{"formula": "3-atom W nanocluster on OH- and H-functionalized Si(100)-(2×1) (one of each per dimer, all OH along one edge of the row)", "case": "most stable structure found, including reactions with the surface", "xc": "rev-vdW-DF2", "remark": "the same calculation in r2SCAN+rVV10 missed its lab check; it reacts with the surface, and a lower structure may well be missing", "E_form per atom (vs. bulk metal) [eV]": 2.69, "average binding energy per atom of the supported cluster, free-atom reference (positive = bound) [eV]": 6.04}